With optB88-vdW//rev-vdW-DF2, we obtain for Ti8C5 (R-3m, no. 166) (remark: not checked against measurements) a harmonic free energy of formation at 200 °C of -0.789 eV/atom, a harmonic free energy of formation at 300 °C of -0.784 eV/atom and a harmonic free energy of formation at 400 °C of -0.779 eV/atom.